Computed values

YPt2Al in R-3m, (11-20) surface, 4.3 Å film by r2SCAN+D3(BJ)+SOC (remark: doubtful) → electronic density of states near the Fermi level (within about 0.2 eV) 0.323 states/eV per atom
Ti5Ni3 in P4/mmm, #123, (110)-oriented surface, 10.5 Å film by r2SCAN meta-GGA → electronic density of states near the Fermi level (within about 0.2 eV) 1.065 states/eV per atom
Rh3Co4 in R-3m, #166, (11-20)-oriented surface, 5.2 Å film by GGA-PBEsol → electronic density of states near the Fermi level (within about 0.2 eV) 1.360 states/eV per atom, spin polarisation in the vicinity of the Fermi level -28.38 %, largest single-site spin moment (m_max) 2.038 μB
ScZrN2 in P4/mmm, #123, (110)-oriented surface, 6.8 Å film by HSE06 hybrid DFT → electronic density of states near the Fermi level (within about 0.2 eV) 0.172 states/eV per atom
TaGe in P2_13, #198, (001)-oriented surface, 5.1 Å film by r2SCAN+SOC → electronic density of states near the Fermi level (within about 0.2 eV) 0.558 states/eV per atom
LaPdGaAl in R3m, #160 by DFT-LDA → electronic density of states near the Fermi level (within about 0.2 eV) 0.675 states/eV per atom, average band velocity magnitude at EF 3.768 10⁵ m/s
NbWMo2 in Immm, #71, (010)-oriented surface, 9.0 Å film by r2SCAN meta-GGA → electronic density of states near the Fermi level (within about 0.2 eV) 0.674 states/eV per atom
TiIr3 in P6_3/mmc, #194, (0001)-oriented surface, 8.8 Å film by r2SCAN meta-GGA → electronic density of states near the Fermi level (within about 0.2 eV) 1.115 states/eV per atom
Y2ScRh3 in Cmmm, #65, (010)-oriented surface, 14.1 Å film by vdW-DF3-opt1 (remark: doubtful) → electronic density of states near the Fermi level (within about 0.2 eV) 0.610 states/eV per atom
Ti5VRh6 in Immm, #71, (001)-oriented surface, 6.0 Å film by r2SCAN meta-GGA → electronic density of states near the Fermi level (within about 0.2 eV) 0.827 states/eV per atom
Ti2Ni2GeSi in Pmc2_1, #26, (110)-oriented surface, 9.7 Å film by BEEF-vdW → electronic density of states near the Fermi level (within about 0.2 eV) 0.869 states/eV per atom
Sc2Rh6B in Fm-3m, (111) surface, 18.3 Å film by HSEsol → electronic density of states near the Fermi level (within about 0.2 eV) 0.546 states/eV per atom
Ti5Ru4Cu in P4/m, #83, (110)-oriented surface, 14.4 Å film by GGA-PBEsol → electronic density of states near the Fermi level (within about 0.2 eV) 0.744 states/eV per atom
Ti4CuAl3 in R3m, #160, (11-20)-oriented surface, 5.7 Å film by GGA-PBEsol (remark: doubtful: the cells may differ in a second way, such as a distortion that only some of them made, so their differences needn't come from the stated change) → electronic density of states near the Fermi level (within about 0.2 eV) 0.905 states/eV per atom
TiCoP in Pnma, (010) surface, 5.3 Å film by HSE06 hybrid DFT → electronic density of states near the Fermi level (within about 0.2 eV) 0.413 states/eV per atom
Mg2HfGa5 in I4/mmm, (100) surface, 10.0 Å film by GGA-PBEsol → electronic density of states near the Fermi level (within about 0.2 eV) 0.442 states/eV per atom
TiTaNbMo6 in Fmm2, #42, (110)-oriented surface, 8.6 Å film by optB88-vdW → electronic density of states near the Fermi level (within about 0.2 eV) 0.912 states/eV per atom
Ti4Ir3 in P6_3/m, #176, (10-10)-oriented surface, 12.9 Å film by HSE06 hybrid DFT → electronic density of states near the Fermi level (within about 0.2 eV) 0.377 states/eV per atom
PdCuZnAl, (110)-oriented slab, about 11 Å thick by GGA-PBEsol → electronic density of states near the Fermi level (within about 0.2 eV) 0.324 states/eV per atom
Mg2AuAg, (110) film, about 9 Å thick, with Cu for the outermost Ag by r2SCAN meta-GGA (remark: doubtful) → electronic density of states near the Fermi level (within about 0.2 eV) 0.329 states/eV per atom
RhCu8 in I4/mmm, #139 by r2SCAN meta-GGA → electronic density of states near the Fermi level (within about 0.2 eV) 0.411 states/eV per atom
Cu4Al in P2_1/m, #11 by DFT-LDA → electronic density of states near the Fermi level (within about 0.2 eV) 0.290 states/eV per atom
Zr6Ga2Al, (10-10)-oriented slab, about 13 Å thick (on the ordered crystal's own axes), with Zn for the outermost Ga by r2SCAN meta-GGA → electronic density of states near the Fermi level (within about 0.2 eV) 1.400 states/eV per atom
VTaO4 in P21/c, (010) surface, 9.4 Å film by DFT-LDA → electronic density of states near the Fermi level (within about 0.2 eV) 0.463 states/eV per atom, spin polarisation in the vicinity of the Fermi level 97.03 %, largest single-site spin moment (m_max) 1.837 μB
Ni2Cu in C2/c, #15, (001)-oriented surface, 4.0 Å film by GGA-PBEsol → electronic density of states near the Fermi level (within about 0.2 eV) 1.605 states/eV per atom, spin polarisation in the vicinity of the Fermi level -77.14 %, largest single-site spin moment (m_max) 0.611 μB
LaAuGaAl2, (100) film, about 9 Å thick ({100} on the underlying tetragonal axes) by HSE06 hybrid DFT → electronic density of states near the Fermi level (within about 0.2 eV) 0.431 states/eV per atom
ScNiAl in P-62m, (10-10) surface, 5.9 Å film by HSE06 hybrid DFT → electronic density of states near the Fermi level (within about 0.2 eV) 0.568 states/eV per atom
CoNi2Zn in R-3m, #166, (11-20)-oriented surface, 7.5 Å film by vdW-DF2 → electronic density of states near the Fermi level (within about 0.2 eV) 1.189 states/eV per atom, spin polarisation in the vicinity of the Fermi level -59.58 %, largest single-site spin moment (m_max) 1.813 μB
CaIr2B2 in Fddd, #70 by HSE06 hybrid DFT → electronic density of states near the Fermi level (within about 0.2 eV) 0.107 states/eV per atom
Hf6CuAs2 in P-62m, #189, (10-10)-oriented surface, 19.0 Å film by r2SCAN+SOC → electronic density of states near the Fermi level (within about 0.2 eV) 0.757 states/eV per atom
ScCrAs2 in R-3m, #166, (11-20)-oriented surface, 3.8 Å film by mBEEF → electronic density of states near the Fermi level (within about 0.2 eV) 0.436 states/eV per atom, spin polarisation in the vicinity of the Fermi level 99.87 %, largest single-site spin moment (m_max) 3.296 μB
Mg4Ag3Ge in R-3m, #166, (11-20)-oriented surface, 9.3 Å film by r2SCAN meta-GGA → electronic density of states near the Fermi level (within about 0.2 eV) 0.307 states/eV per atom